Relaxed structures from a DFT study of C on Sb's site at the Sb core of the 90° Shockley partial in GaSb (F-43m)

They can include metastable forms and reference structures, such as a clean host or a free molecule. Learned potentials proposed many of the starting structures, and made any amorphous part.

The defect in the dipole's cell (CGa288Sb287, charge +1), relaxed in r2SCAN:
576
Lattice="21.2393 -21.3152 0.0118 23.7565 21.3152 -0.032 0 0 17.3492" pbc="T T T"
Sb 22.114 -18.212 0.008
Ga 24.593 -17.313 0.01
Sb 24.483 -14.655 0.005
Ga 19.469 -13.763 0.01
Sb 11.881 -11.104 0.019
Sb 19.438 -11.097 0.007
Ga 21.947 -10.213 0.005
Sb 21.985 -7.549 0.007
Ga 24.494 -6.663 0.003
Ga 9.306 -6.627 0.015
Ga 16.984 -6.65 0
Sb 9.212 -3.959 0.017
Sb 17.111 -3.986 -0.005
Sb 24.626 -4 0.006
Ga 4.134 -3.109 0.016
Ga 19.664 -3.109 0.001
Ga 27.142 -3.109 -0.005
Sb 20.016 -0.458 0.001
Ga 1.215 0.442 0.025
Sb 22.862 3.101 -0.004
Sb 15.523 3.232 -0.001
Ga 25.387 4.003 -0.006
Ga 40.822 3.989 -0.022
Ga 17.999 4.064 0
Sb 33.098 6.595 0.025
Sb 18.065 6.701 0.005
Sb 25.505 6.663 -0.003
Ga 28.028 7.54 0
Ga 35.627 7.513 -0.008
Ga 20.554 7.565 -0.004
Sb 20.572 10.212 0
Sb 28.065 10.206 -0.002
Ga 15.579 11.14 -0.019
Ga 23.061 11.103 -0.007
Ga 30.584 11.089 0.01
Sb 15.522 13.798 -0.017
Sb 23.014 13.761 -0.012
Sb 30.556 13.762 -0.006
Ga 18.027 14.578 -0.006
Ga 25.509 14.649 -0.014
Sb 25.388 17.31 -0.022
Sb 3.76 -0.45 0.092
Ga 8.595 0.431 0.079
Ga 33.076 3.9 0.069
Ga 14.954 0.67 0.334
Sb 34.997 -0.837 0.586
Ga 12.662 0.661 1.337
Sb 37.605 -0.699 1.894
Sb 13.232 -3.864 2.006
Sb 11.88 3.153 2.023
Sb 30.627 -11.103 2.145
Ga 13.175 -6.556 2.096
Sb 28.379 -4.025 2.134
Ga 30.902 -3.178 2.132
Ga 15.864 -3.049 2.144
Sb 31.118 -0.518 2.106
Ga 26.293 0.45 2.089
Ga 42.483 0.454 2.122
Ga 36.936 3.825 2.14
Ga 7.032 4.052 2.12
Ga 14.294 4.149 2.131
Sb 36.885 6.543 2.146
Ga 9.419 7.585 2.101
Sb 21.582 17.287 2.11
Ga 24.068 18.182 2.128
Sb 23.751 20.846 2.147
Sb 18.374 -18.207 2.168
Ga 20.865 -17.303 2.176
Sb 20.743 -14.648 2.174
Sb 28.185 -14.625 2.151
Ga 15.65 -13.808 2.174
Ga 23.238 -13.761 2.17
Sb 15.649 -11.116 2.168
Sb 23.201 -11.102 2.168
Ga 33.126 -10.28 2.159
Ga 10.624 -10.171 2.192
Ga 18.171 -10.215 2.178
Ga 25.693 -10.206 2.168
Sb 33.122 -7.66 2.152
Sb 25.726 -7.553 2.167
Sb 10.635 -7.471 2.18
Sb 18.213 -7.538 2.186
Ga 20.741 -6.661 2.177
Ga 28.224 -6.679 2.156
Sb 35.527 -4.195 2.214
Sb 5.445 -3.974 2.193
Sb 20.876 -3.994 2.186
Ga 37.985 -3.317 2.156
Ga 23.407 -3.101 2.17
Ga 7.958 -3.03 2.228
Sb 16.415 -0.43 2.244
Sb 23.74 -0.448 2.15
Ga 18.908 0.449 2.203
Ga 5.072 0.451 2.244
Sb 4.591 3.098 2.168
Sb 19.153 3.108 2.172
Sb 26.644 3.099 2.151
Ga 21.652 3.997 2.168
Ga 29.216 3.953 2.154
Sb 29.3 6.631 2.161
Sb 21.767 6.654 2.166
Sb 14.35 6.762 2.167
Ga 31.844 7.496 2.205
Ga 16.837 7.603 2.159
Ga 24.267 7.554 2.166
Sb 16.827 10.247 2.155
Sb 24.305 10.216 2.166
Sb 31.869 10.193 2.179
Ga 19.324 11.087 2.166
Ga 26.811 11.107 2.164
Sb 19.278 13.73 2.163
Sb 26.783 13.774 2.159
Ga 21.749 14.634 2.153
Ga 29.294 14.672 2.166
Ga 35.605 -6.812 2.263
Sb 34.306 2.939 2.258
Sb 7.663 -0.365 2.411
Ga 33.595 0.343 2.529
Sb 12.67 -0.38 3.87
Ga 12.073 -2.979 4.226
Sb 41.208 -0.478 4.236
Ga 29.895 0.427 4.232
Ga 38.628 0.428 4.171
Ga 10.677 4.098 4.225
Sb 22.116 -18.211 4.344
Ga 24.596 -17.311 4.348
Sb 16.964 -14.663 4.338
Sb 24.473 -14.66 4.341
Ga 19.473 -13.768 4.34
Ga 26.955 -13.773 4.335
Sb 19.445 -11.104 4.339
Sb 26.904 -11.126 4.335
Ga 29.389 -10.26 4.32
Ga 14.392 -10.17 4.327
Ga 21.954 -10.219 4.337
Sb 21.996 -7.556 4.337
Sb 29.388 -7.628 4.328
Sb 14.413 -7.472 4.302
Ga 31.893 -6.865 4.325
Ga 24.502 -6.661 4.333
Sb 31.898 -4.25 4.323
Sb 24.651 -4.004 4.322
Ga 4.092 -3.127 4.342
Ga 27.171 -3.122 4.304
Sb 3.743 -0.463 4.346
Sb 27.405 -0.464 4.296
Ga 1.231 0.449 4.319
Sb 30.447 3.044 4.348
Sb 15.441 3.105 4.277
Sb 22.876 3.102 4.334
Sb 38.31 3.075 4.307
Sb 8.203 3.219 4.322
Ga 17.924 4.003 4.327
Ga 25.405 3.997 4.324
Ga 40.831 3.99 4.299
Sb 10.653 6.728 4.256
Sb 18.027 6.663 4.33
Sb 25.52 6.664 4.33
Ga 20.525 7.531 4.331
Ga 35.631 7.485 4.326
Ga 13.128 7.598 4.337
Ga 28.045 7.55 4.326
Sb 13.114 10.219 4.34
Sb 20.554 10.183 4.33
Sb 28.089 10.227 4.329
Ga 23.042 11.09 4.33
Ga 30.613 11.131 4.339
Sb 23.001 13.75 4.324
Sb 30.618 13.824 4.329
Ga 18.05 14.582 4.348
Ga 25.495 14.636 4.322
Sb 25.352 17.295 4.303
Ga 20.384 18.183 4.305
Sb 11.883 -11.124 4.35
Ga 16.959 -6.613 4.352
Ga 9.386 -6.509 4.357
Sb 39.194 -4.089 4.359
Sb 17.058 -3.937 4.365
Sb 9.404 -3.795 4.359
Ga 19.636 -3.085 4.354
Sb 19.998 -0.434 4.424
Ga 15.156 0.431 4.391
Ga 22.552 0.449 4.359
Ga 33.077 3.846 4.437
Sb 33.101 6.555 4.391
Ga 15.616 11.038 4.364
Sb 15.593 13.661 4.407
Ga 34.315 -3.318 4.465
Ga 8.78 0.65 4.681
Sb 33.827 -0.726 5.027
Ga 11.066 0.64 5.691
Sb 31.182 -0.683 6.25
Sb 37.671 -0.523 6.423
Ga 42.478 0.445 6.407
Sb 11.825 3.131 6.374
Ga 9.427 7.57 6.444
Sb 18.35 -18.214 6.508
Ga 20.848 -17.316 6.513
Sb 20.732 -14.657 6.514
Sb 28.182 -14.618 6.521
Ga 15.699 -13.755 6.507
Ga 23.229 -13.773 6.513
Sb 15.674 -11.081 6.493
Sb 23.188 -11.113 6.511
Sb 30.63 -11.109 6.488
Ga 33.12 -10.256 6.523
Ga 10.625 -10.185 6.52
Ga 18.194 -10.202 6.506
Ga 25.679 -10.224 6.502
Sb 25.707 -7.573 6.506
Sb 33.11 -7.631 6.532
Sb 10.634 -7.484 6.52
Sb 18.235 -7.536 6.502
Ga 20.761 -6.659 6.505
Ga 28.205 -6.718 6.502
Ga 13.169 -6.562 6.491
Sb 28.281 -4.074 6.503
Sb 5.404 -4.005 6.509
Sb 20.911 -3.998 6.502
Sb 13.218 -3.866 6.479
Ga 30.773 -3.283 6.481
Ga 37.953 -3.19 6.512
Ga 7.911 -3.057 6.505
Ga 23.452 -3.109 6.504
Sb 23.773 -0.457 6.515
Ga 26.287 0.46 6.495
Sb 4.588 3.11 6.508
Sb 19.122 3.111 6.507
Sb 26.632 3.107 6.501
Ga 14.309 4.004 6.463
Ga 21.64 3.986 6.496
Ga 29.186 3.986 6.493
Ga 37.036 3.967 6.519
Ga 7.042 4.061 6.518
Sb 21.756 6.649 6.502
Sb 36.948 6.639 6.498
Sb 14.329 6.654 6.487
Sb 29.289 6.652 6.503
Ga 16.816 7.532 6.512
Ga 24.261 7.544 6.496
Ga 31.833 7.508 6.536
Sb 16.836 10.172 6.535
Sb 24.295 10.208 6.499
Sb 31.866 10.199 6.512
Ga 19.324 11.051 6.504
Ga 26.804 11.091 6.496
Sb 19.294 13.695 6.501
Sb 26.768 13.757 6.492
Ga 21.757 14.635 6.495
Ga 29.276 14.647 6.49
Sb 21.635 17.295 6.484
Ga 24.109 18.194 6.484
Sb 23.786 20.86 6.457
Ga 35.597 -6.801 6.584
Sb 35.554 -4.175 6.643
Ga 15.815 -3.009 6.553
Sb 7.327 -0.437 6.612
Ga 4.844 0.446 6.554
Ga 18.68 0.462 6.58
Sb 34.519 3.031 6.63
Sb 16.078 -0.347 6.736
Ga 35.242 0.457 6.932
Sb 11.063 -0.415 8.207
Ga 30.179 0.427 8.549
Ga 38.901 0.421 8.545
Sb 14.446 -7.521 8.638
Ga 11.715 -3.012 8.551
Sb 27.585 -0.467 8.6
Sb 41.381 -0.479 8.617
Sb 30.486 3.073 8.639
Ga 10.691 4.082 8.558
Sb 10.645 6.709 8.611
Sb 22.11 -18.213 8.686
Ga 24.59 -17.315 8.686
Sb 24.481 -14.656 8.682
Sb 16.968 -14.648 8.683
Ga 19.476 -13.756 8.686
Ga 26.95 -13.723 8.677
Sb 11.883 -11.112 8.694
Sb 19.443 -11.091 8.683
Sb 26.919 -11.081 8.675
Ga 14.404 -10.203 8.666
Ga 21.953 -10.209 8.68
Ga 29.413 -10.214 8.658
Sb 29.437 -7.57 8.674
Sb 21.993 -7.545 8.681
Ga 24.504 -6.659 8.679
Ga 31.933 -6.715 8.705
Ga 9.305 -6.629 8.688
Ga 16.984 -6.65 8.672
Sb 31.986 -4.065 8.704
Sb 39.189 -4.117 8.661
Sb 9.208 -3.96 8.689
Sb 17.115 -3.985 8.666
Sb 24.657 -3.997 8.689
Ga 4.122 -3.112 8.698
Ga 19.669 -3.107 8.669
Ga 27.185 -3.112 8.695
Sb 20.018 -0.455 8.672
Ga 1.211 0.441 8.705
Ga 22.537 0.452 8.657
Sb 38.341 3.046 8.68
Sb 8.266 3.106 8.658
Sb 22.863 3.101 8.669
Sb 15.522 3.234 8.676
Ga 25.39 4.002 8.666
Ga 40.836 4.005 8.662
Ga 17.995 4.073 8.681
Sb 33.107 6.57 8.703
Sb 18.059 6.712 8.695
Sb 25.505 6.662 8.669
Ga 28.029 7.537 8.673
Ga 35.631 7.503 8.669
Ga 13.133 7.556 8.652
Ga 20.552 7.564 8.674
Sb 13.122 10.182 8.663
Sb 20.569 10.211 8.682
Sb 28.064 10.205 8.67
Ga 15.606 11.057 8.706
Ga 23.056 11.107 8.67
Ga 30.584 11.085 8.679
Sb 23.012 13.766 8.67
Sb 30.554 13.76 8.666
Ga 18.05 14.56 8.66
Ga 25.507 14.651 8.664
Sb 25.373 17.311 8.668
Ga 20.382 18.167 8.662
Sb 3.756 -0.452 8.771
Ga 8.591 0.427 8.753
Ga 33.091 3.866 8.759
Sb 15.572 13.691 8.754
Ga 34.485 -3.288 8.927
Ga 14.953 0.672 9.009
Sb 35.002 -0.703 9.374
Ga 12.66 0.66 10.013
Sb 37.639 -0.701 10.578
Sb 13.231 -3.864 10.677
Sb 11.879 3.153 10.702
Sb 28.187 -14.622 10.828
Ga 23.239 -13.76 10.848
Sb 15.649 -11.116 10.844
Sb 23.202 -11.101 10.846
Sb 30.631 -11.098 10.823
Ga 33.131 -10.273 10.838
Ga 25.695 -10.205 10.849
Sb 25.728 -7.551 10.847
Ga 20.742 -6.66 10.849
Ga 28.227 -6.676 10.843
Ga 13.174 -6.556 10.768
Ga 23.408 -3.1 10.839
Ga 15.864 -3.049 10.814
Sb 31.145 -0.517 10.811
Sb 23.745 -0.448 10.823
Ga 26.301 0.45 10.767
Ga 42.488 0.456 10.818
Sb 4.593 3.099 10.843
Sb 19.153 3.108 10.846
Sb 26.645 3.099 10.824
Ga 21.652 3.997 10.841
Ga 29.217 3.953 10.835
Ga 7.033 4.054 10.795
Ga 14.294 4.149 10.809
Sb 36.884 6.545 10.832
Sb 29.301 6.631 10.834
Sb 21.767 6.655 10.843
Sb 14.351 6.762 10.849
Ga 9.42 7.589 10.777
Ga 24.267 7.555 10.839
Sb 24.304 10.217 10.839
Sb 31.869 10.193 10.848
Ga 26.811 11.107 10.837
Sb 26.783 13.774 10.835
Ga 21.748 14.634 10.841
Ga 29.294 14.672 10.839
Ga 24.067 18.181 10.839
Sb 23.755 20.846 10.833
Sb 18.376 -18.205 10.853
Ga 20.867 -17.302 10.856
Sb 20.745 -14.647 10.85
Ga 15.65 -13.808 10.853
Ga 10.624 -10.171 10.864
Ga 18.172 -10.214 10.853
Sb 33.129 -7.651 10.86
Sb 10.635 -7.471 10.852
Sb 18.214 -7.538 10.859
Sb 5.444 -3.974 10.868
Sb 20.877 -3.993 10.855
Sb 28.387 -4.023 10.871
Ga 37.982 -3.327 10.862
Ga 30.911 -3.176 10.929
Ga 7.958 -3.03 10.902
Sb 16.414 -0.43 10.916
Ga 18.907 0.449 10.874
Ga 5.072 0.452 10.92
Ga 36.929 3.827 10.855
Ga 31.845 7.496 10.873
Ga 16.837 7.603 10.867
Sb 16.828 10.246 10.901
Ga 19.323 11.089 10.85
Sb 19.275 13.732 10.852
Sb 21.581 17.287 10.862
Ga 35.61 -6.787 10.978
Sb 34.298 2.942 10.988
Sb 7.663 -0.365 11.087
Sb 35.532 -4.169 11.195
Ga 33.6 0.345 11.364
Sb 12.672 -0.381 12.545
Ga 12.076 -2.98 12.899
Sb 41.187 -0.476 12.919
Ga 29.902 0.426 12.926
Ga 38.592 0.384 12.899
Ga 10.679 4.108 12.902
Sb 10.658 6.74 12.933
Sb 22.122 -18.209 13.022
Ga 24.601 -17.308 13.024
Sb 16.959 -14.669 13.016
Sb 24.477 -14.657 13.017
Ga 19.469 -13.773 13.016
Ga 26.959 -13.769 13.012
Sb 11.882 -11.114 13.026
Sb 19.441 -11.108 13.015
Sb 26.912 -11.123 13.013
Ga 29.397 -10.253 13
Ga 14.392 -10.166 13.002
Ga 21.949 -10.221 13.012
Sb 21.99 -7.558 13.011
Sb 29.392 -7.624 13.01
Sb 14.413 -7.47 12.976
Ga 31.891 -6.851 13.037
Ga 24.494 -6.663 13.009
Ga 16.959 -6.612 13.025
Ga 9.388 -6.508 13.03
Sb 24.625 -4.005 13.003
Sb 17.055 -3.937 13.035
Sb 9.409 -3.795 13.031
Ga 4.103 -3.124 13.024
Ga 19.63 -3.087 13.021
Ga 27.134 -3.118 13.001
Sb 3.748 -0.461 13.026
Sb 27.405 -0.462 12.978
Ga 22.55 0.449 13.029
Ga 1.237 0.451 13
Sb 30.442 3.048 13.032
Sb 38.305 3.047 13.007
Sb 15.443 3.102 12.953
Sb 22.876 3.101 13.007
Sb 8.206 3.225 12.997
Ga 17.927 3.993 13.007
Ga 25.403 3.999 12.996
Ga 40.821 3.98 12.982
Sb 18.034 6.651 13.019
Sb 25.52 6.665 13.001
Ga 20.528 7.533 13.009
Ga 35.629 7.499 13.005
Ga 13.133 7.611 13.016
Ga 28.045 7.553 12.998
Sb 13.121 10.236 13.02
Sb 20.557 10.186 13.012
Sb 28.09 10.228 13
Ga 23.046 11.087 13.007
Ga 30.613 11.134 13.009
Sb 23.002 13.746 13.006
Sb 30.62 13.826 13.001
Ga 18.02 14.603 13.015
Ga 25.495 14.634 13.001
Sb 25.366 17.294 12.994
Ga 20.296 18.182 13.038
Sb 32.035 -4.246 13.083
Sb 39.078 -4.078 13.129
Sb 19.997 -0.437 13.094
Ga 15.158 0.429 13.066
Ga 33.059 3.89 13.131
Sb 33.093 6.586 13.072
Ga 15.593 11.133 13.087
Sb 15.539 13.78 13.187
Ga 8.783 0.655 13.356
Ga 34.528 -3.509 13.698
Sb 33.851 -0.827 13.837
Ga 11.069 0.643 14.365
Sb 31.161 -0.721 14.94
Sb 11.826 3.134 15.048
Sb 37.553 -0.642 15.088
Ga 42.471 0.442 15.08
Ga 14.31 4.006 15.137
Ga 9.449 7.613 15.119
Sb 23.782 20.862 15.132
Sb 18.354 -18.217 15.182
Ga 20.85 -17.316 15.188
Sb 20.73 -14.658 15.189
Sb 28.203 -14.595 15.195
Ga 23.227 -13.774 15.187
Ga 15.7 -13.749 15.182
Sb 15.673 -11.077 15.167
Sb 23.184 -11.116 15.185
Sb 30.676 -11.055 15.162
Ga 10.624 -10.177 15.195
Ga 18.193 -10.201 15.181
Ga 25.675 -10.228 15.176
Ga 33.174 -10.162 15.196
Sb 25.694 -7.579 15.18
Sb 10.635 -7.478 15.195
Sb 18.232 -7.536 15.177
Sb 33.223 -7.517 15.203
Ga 20.756 -6.66 15.179
Ga 28.189 -6.727 15.177
Ga 13.17 -6.56 15.166
Sb 28.256 -4.086 15.177
Sb 5.419 -4.005 15.184
Sb 20.891 -3.999 15.176
Sb 13.22 -3.865 15.153
Ga 37.442 -3.408 15.208
Ga 30.748 -3.325 15.159
Ga 7.922 -3.055 15.18
Ga 23.422 -3.106 15.177
Ga 15.816 -3.011 15.227
Sb 23.763 -0.456 15.187
Ga 4.853 0.455 15.229
Ga 26.273 0.468 15.166
Sb 4.6 3.121 15.183
Sb 19.129 3.098 15.181
Sb 26.626 3.113 15.176
Ga 21.642 3.984 15.171
Ga 29.177 3.995 15.169
Ga 37.032 3.985 15.194
Ga 7.054 4.08 15.193
Sb 21.761 6.646 15.177
Sb 14.331 6.656 15.161
Sb 29.285 6.66 15.178
Sb 36.949 6.652 15.173
Ga 16.814 7.542 15.186
Ga 24.265 7.541 15.17
Ga 31.823 7.532 15.213
Sb 16.834 10.188 15.208
Sb 24.301 10.204 15.173
Sb 31.862 10.216 15.187
Ga 19.322 11.069 15.179
Ga 26.808 11.089 15.17
Sb 19.274 13.711 15.174
Sb 26.773 13.754 15.166
Ga 21.743 14.629 15.17
Ga 29.281 14.646 15.164
Sb 21.626 17.288 15.159
Ga 24.101 18.197 15.16
Ga 35.591 -6.216 15.279
C 35.57 -4.169 15.32
Sb 7.333 -0.436 15.287
Ga 18.682 0.453 15.254
Sb 34.51 3.079 15.302
Sb 16.079 -0.349 15.41
Ga 35.217 0.525 15.635
Sb 11.065 -0.414 16.88
Ga 34.709 -3.506 17.059
Ga 11.719 -3.01 17.227
Ga 30.155 0.425 17.2
Ga 38.849 0.354 17.166
Ga 10.693 4.089 17.231
Ga 26.953 -13.721 17.349
Sb 26.924 -11.079 17.346
Ga 14.404 -10.2 17.341
Ga 29.419 -10.21 17.326
Sb 29.437 -7.57 17.341
Sb 14.445 -7.519 17.314
Ga 31.928 -6.707 17.339
Sb 32.096 -4.067 17.299
Sb 39.078 -4.111 17.255
Sb 27.563 -0.466 17.268
Sb 41.353 -0.481 17.278
Ga 22.533 0.452 17.332
Sb 38.335 3.005 17.324
Sb 8.269 3.11 17.332
Sb 30.479 3.073 17.307
Sb 10.649 6.718 17.284
Ga 13.136 7.566 17.321
Sb 13.123 10.196 17.33
Ga 20.296 18.166 17.279
Sb 16.961 -14.659 17.354
